tetragonal KLiTe2Zn (I-4m2, #119) by an optimally tuned hybrid (PBE-based) -> tuned amount of Fock exchange in the short range 34.9 %, spread Ω of the Wannier function used in the optimal tuning 2.95 Å²
monoclinic Ga4Hg3Se9 (C2, #5) by an optimally tuned hybrid (PBE-based) -> tuned amount of Fock exchange in the short range 28.0 %, spread Ω of the Wannier function used in the optimal tuning 2.64 Å²